Simulation summary

trigonal InGa3Se4 [P3m1, no. 156], biaxially strained by -1.5% in the (0001) plane, cell otherwise fixed by HSE06@PBE => calculated energy band gap 1.5 eV
rhombohedral BiFeO3 [R3c, no. 161], 7.5 GPa by HSE => calculated energy band gap 3.2 eV